First-principles data

[DFT (LDA)] rhombohedral KYF4 (R-3m, #166), (11-20) surface plane, film thickness 4.0 Å: surface energy = 0.49 J/m2
[MACE-MPA-0 (machine-learned potential)] monoclinic ordered Ge0.25Si0.75 (C2/m, #12), (1 0 0) surface plane, 6.3 Å film with H-terminated surfaces: surface energy γ relative to the bulk crystal and gas-phase H2 = 0.134 J/m2
[DFT-PBE] hcp Ru (P6_3/mmc, #194), (10-10) surface plane, film thickness 9.3 Å: D(E) averaged from about 0.2 eV below to about 0.2 eV above EF = 1.241 states/eV per atom
[DFT-PBEsol] hexagonal ordered Hf0.5Zr0.5 (P-6m2, #187), (11-20) surface plane, film thickness 7.9 Å (remark: doubtful): D(E) averaged from about 0.2 eV below to about 0.2 eV above EF = 0.943 states/eV per atom